Simulation summary

AlN (aluminum nitride), Zn_Al–V_N, in its lowest form at each charge / r2SCAN (remark: not checked against measurements) / lowest principal value of the defect elastic dipole, q = +2, Fermi energy at the valence-band maximum (expansion positive): 6.7 eV / elastic dipole P_mid (intermediate eigenvalue, positive for outward expansion of the crystal), charge +2, EF = VBM: 9.1 eV / maximum principal elastic dipole, charge +2, EF − E_VBM = 0 (positive for expansion): 22.7 eV
one N atom replacing one O atom in a-InGaZnO₄, at an O site originally bonded to Ga at 1.84 Å, Ga at 1.88 Å, Zn at 2.03 Å / HISS (remark: a learned potential made the glass; not checked against measurements, and a related check on crystals missed; a single hole may be bound too weakly; one site in one model) / effective correlation energy U_eff: 0.30 eV
oxygen vacancy in amorphous In–Zn–O (In:Zn = 1:3), 153-atom sample no. 6 / r2SCAN (remark: a learned potential made the glass; not checked against measurements; the RPA puts such levels lower in energy) / CTL (+2/0) depth from the CBM, most stable site at each charge: -0.83 eV
amorphous Ta₂O₅ with 4.7 OH/nm², reaction O-H* + Ru(acac)3 → O-Ru(acac)2* + Hacac (Ru(acac)3 = tris(acetylacetonato)ruthenium), 1.27 nm² cell / optB88-vdW//r2SCAN+rVV10 (remark: not checked against measurements; one patch of a glass that a learned potential made; the slab has a lower form) / E(adsorbed products) − E(separated reactants): -1.74 eV / ΔEr for non-interacting reactants going to non-interacting products: 0.10 eV / energy of desorption of the volatile product: 1.84 eV
incorporated water (one molecule, as H2O or two hydroxyls) in amorphous In-Ga-Zn-O with [In]:[Ga]:[Zn] = 3:1:1, at a site beside a void where it rests at charge 0 as two hydroxyls, with O bonded to In at 2.18 Å, In at 2.25 Å, In at 2.27 Å, and O bonded to In at 2.20 Å, In at 2.21 Å / DD-PBE0 (remark: a learned potential made the glass; not checked against measurements, and a related check on crystals missed; one site in one model) / energy of the hydroxyl pair with respect to the undissociated molecule: -0.34 eV
diamond cubic Si [Fd-3m], interstitial H, charge -1, C3v symmetry / RPBE at r2SCAN's lattice (remark: may depend on the cell's size and k-points) / H-Si bond distance at the defect site: 1.727 angstrom
wurtzite AlN alloyed with Mg and Zr at 8.33% and 8.33% of the cation sites, respectively, (0001) film at -1% biaxial strain, one quasi-random Al40Mg4Zr4N48 cell / LDA (remark: the same calculation in HSE06 missed its lab check) / calculated band-gap energy (counting any defect levels): 2.55 eV
regular O atom (as a self-trapping site) near the interface of amorphous HfO2 on amorphous SiO2, 0.3 Å into the amorphous HfO2 from interface 1, at a site bonded to 1 Hf + 1 Si / HSE06 (remark: one site in one model) / net magnetic moment (spin only) in charge state 0: 0.00 μ_B
amorphous HfO₂ with 6.7 OH/nm², reaction [CH3S]* + Hf(NMe2)4 → NMe2* + [CH3S]Hf(NMe2)3 (Hf(NMe2)4 = tetrakis(dimethylamido)hafnium) at a full inhibitor layer of methanethiol (bound by MeSH + OH* → CH3S* + H2O; 3.3 per nm²), less one molecule per cell,, 1.19 nm² cell / rev-vdW-DF2//r2SCAN+rVV10 (remark: not checked against measurements; from a constrained structure, not a true saddle; one patch of a glass that a learned potential made; the products lie above the transition state) / transition-state energy relative to the separated reactants: -0.48 eV
(Sc, F)-codoped ZrO₂ in the antipolar Pbca structure (6.25% cation and 3.12% anion substitution, respectively), stress-free, one quasi-random Zr30Sc2O62F2 cell / r2SCAN+rVV10 / average AIM (Bader) charge of Sc: 2.14 e / average AIM (Bader) charge of Zr: 2.69 e / average AIM (Bader) charge of O: -1.34 e / average AIM (Bader) charge of F: -0.82 e
the gas-phase dissociative ionization e⁻ + CoCl2(NHMe2) → CoCl(NHMe2)⁺ + Cl + 2 e⁻ / PBE0-D3(BJ)//ωB97X-D3(BJ) (remark: not checked against measurements) / Eth (thermochemical, 0 K): 10.79 eV
NH₂NH on NH/Ir(111) at a precoverage of 7.8 NH/nm², 1.03 nm² cell / optB88-vdW//rev-vdW-DF2 (remark: the same calculation in rev-vdW-DF2 missed its lab check on clean surfaces; the layer rearranges into a higher form than its reference, and a lower one may exist) / formation energy w.r.t. NH₃(g) + H₂(g): 1.64 eV / coverage-induced change in adsorption energy from the clean surface (positive if weaker): 1.23 eV
Mo_W substitutional defect in amorphous W₃₉Si₂₃N₃₈, mean over sites / r2SCAN (remark: not checked against measurements; a learned potential made the glass; sites were chosen for an easy hop of the host's atom) / impurity–vacancy binding energy with a neighboring V_W (positive values mean attraction): -0.05 eV / migration barrier into a neighboring W vacancy: 1.30 eV / vacancy-mechanism activation energy referenced to W self-diffusion, ΔEm − Eb with Eb positive for attraction: -0.11 eV
adsorbed SiH layer on the Si-terminated (210) surface of HfSi (lattice constants b < c < a), 1.07 nm² cell / rev-vdW-DF2 / work function for an areal density of 9.4 adsorbates per nm²: 4.63 eV / adsorbate Bader charge, averaged over the adlayer, at 9.4 adsorbates/nm²: -0.24 e / work function for an areal density of 11.2 adsorbates per nm²: 4.68 eV / adsorbate Bader charge, averaged over the adlayer, at 11.2 adsorbates/nm²: -0.24 e / work function for an areal density of 13.1 adsorbates per nm²: 4.42 eV / adsorbate Bader charge, averaged over the adlayer, at 13.1 adsorbates/nm²: -0.22 e
BCl₃/Ni(111) / r2SCAN+rVV10//rev-vdW-DF2 (remark: the same calculation in rev-vdW-DF2 missed its lab check on binding energies) / harmonic Gibbs free energy of adsorption at 10 Pa and 200 °C: -0.34 eV / harmonic Gibbs free energy of adsorption at 10 Pa and 300 °C: -0.10 eV / harmonic Gibbs free energy of adsorption at 10 Pa and 400 °C: 0.13 eV
hawleyite (CdS), Er_Cd center / HSE06 / nearest-neighbour Er–S distance, charge state +1: 2.60 angstrom / displacement of Er from the lattice site in charge state +1: 0.04 angstrom